{"formula": "AlB4As5", "sg": "Imm2", "xc": "PBEsol", "remark": "doubtful", "direction-averaged hole mass mh (harmonic mean) [mₑ]": 0.275}
{"formula": "Cs4RbCuSb2", "sg": "R-3m", "case": "-1% uniaxial strain along [1-100]", "xc": "r2SCAN", "remark": "doubtful", "direction-averaged hole mass mh (harmonic mean) [mₑ]": 1.014}
{"formula": "monoclinic C₂Br₃N", "sg": "P2₁/c", "case": "under an applied pressure of 1.5 GPa", "xc": "r2SCAN+D3(BJ)", "remark": "doubtful", "direction-averaged hole mass mh (harmonic mean) [mₑ]": 2.768}
{"formula": "orthorhombic Cd₃MgS₂Te₂", "sg": "Pmm2", "case": "biaxially strained by -1.6% in the (100) plane", "xc": "MS2", "direction-averaged hole mass mh (harmonic mean) [mₑ]": 0.317}
{"formula": "monoclinic TlSeS", "sg": "P2₁/c", "xc": "rev-vdW-DF2", "remark": "doubtful: the cell's symmetry or starting geometry may have kept it from a lower structure", "direction-averaged hole mass mh (harmonic mean) [mₑ]": 0.394}
{"formula": "delafossite ScCuO2", "sg": "R-3m", "case": "+4.5% biaxial strain in the (0001) plane, other dimensions held", "xc": "PBEsol", "remark": "doubtful", "direction-averaged hole mass mh (harmonic mean) [mₑ]": 1.029}
{"formula": "trigonal GaAl₅P₅As", "sg": "P3m1", "case": "-3.6% equibiaxial strain in (0001), other strain components zero", "xc": "PBEsol", "direction-averaged hole mass mh (harmonic mean) [mₑ]": 0.373, "energy difference ΔE with respect to the unstrained lattice [meV atom⁻¹]": 37.90, "average in-plane normal stress (+ tensile, − compressive) [GPa]": -8.648}
{"formula": "monoclinic CaMg₅Se₆", "sg": "C2/m", "case": "biaxially strained by +1.6% in the (100) plane", "xc": "GLLB-SC", "direction-averaged hole mass mh (harmonic mean) [mₑ]": 0.463}
{"formula": "monoclinic CaTe₂O₅", "sg": "C2/c", "xc": "r2SCAN", "direction-averaged hole mass mh (harmonic mean) [mₑ]": 1.821}
{"formula": "cubic NaHgPbSb", "sg": "F4̄3m", "xc": "LAK", "direction-averaged hole mass mh (harmonic mean) [mₑ]": 0.229}
{"formula": "monoclinic SnSiO₄", "sg": "Cc", "xc": "optB88-vdW", "remark": "doubtful", "direction-averaged hole mass mh (harmonic mean) [mₑ]": 4.248}
{"formula": "tetragonal CaTiO3", "sg": "I4/mcm", "xc": "r2SCAN+D3(BJ)", "remark": "doubtful", "direction-averaged hole mass mh (harmonic mean) [mₑ]": 1.925}
{"formula": "Sr3In3Ge2TaO14", "sg": "P321", "xc": "HSE06", "remark": "doubtful", "direction-averaged hole mass mh (harmonic mean) [mₑ]": 5.393}
{"formula": "C6H9N5Pd", "sg": "P-1", "xc": "r2SCAN+D3(BJ)", "remark": "doubtful", "direction-averaged hole mass mh (harmonic mean) [mₑ]": 4.188}
{"formula": "S", "sg": "Pnnm", "case": "at 3 GPa", "xc": "r2SCAN+D3(BJ)", "direction-averaged hole mass mh (harmonic mean) [mₑ]": 1.144}
{"formula": "trigonal Ba₃SrGe₂O₆", "sg": "P3̄m1", "case": "biaxially strained by -2% in the (101̄0) plane", "xc": "rSCAN", "direction-averaged hole mass mh (harmonic mean) [mₑ]": 1.111}
{"formula": "rhombohedral SrIn₂SnO₆", "sg": "R3̄", "case": "biaxially strained by +0.5% in the (0001) plane", "xc": "HSE06", "remark": "doubtful", "direction-averaged hole mass mh (harmonic mean) [mₑ]": 1.753}
{"formula": "monoclinic magnesium silicon nitride", "sg": "Cm", "case": "same cell size and shape as MgGeN₂", "xc": "vdW-DF-cx", "remark": "doubtful", "direction-averaged hole mass mh (harmonic mean) [mₑ]": 1.424}
{"formula": "rhombohedral Y₂PdZnO₆", "sg": "R3̄", "xc": "PBEsol", "direction-averaged hole mass mh (harmonic mean) [mₑ]": 1.650}
{"formula": "orthorhombic BaCaTi₂O₆", "sg": "Amm2", "case": "biaxially strained by +1.5% in the (010) plane", "xc": "PBEsol", "direction-averaged hole mass mh (harmonic mean) [mₑ]": 1.376, "energy difference ΔE with respect to the unstrained lattice [meV atom⁻¹]": 4.602, "average in-plane normal stress (+ tensile, − compressive) [GPa]": 4.242}
{"formula": "tetragonal HfNb₂WO₁₀", "sg": "P4", "case": "under an applied pressure of 10 GPa", "xc": "PBEsol", "remark": "doubtful", "direction-averaged hole mass mh (harmonic mean) [mₑ]": 0.576}
{"formula": "alpha-zinc phosphide", "sg": "P4₂/nmc", "case": "under an applied pressure of 5 GPa", "xc": "r2SCAN", "direction-averaged hole mass mh (harmonic mean) [mₑ]": 0.241}
{"formula": "rhombohedral Tl₄MnSnF₁₂", "sg": "R3̄m", "case": "biaxially strained by -1% in the (0001) plane", "xc": "r2SCAN", "direction-averaged hole mass mh (harmonic mean) [mₑ]": 2.126, "maximum local spin moment [Bohr magnetons]": 2.765, "energy difference ΔE with respect to the unstrained lattice [meV atom⁻¹]": 0.577, "average in-plane normal stress (+ tensile, − compressive) [GPa]": -0.321}
{"formula": "BaK2GeSSe3", "sg": "P1", "xc": "r2SCAN", "direction-averaged hole mass mh (harmonic mean) [mₑ]": 1.446}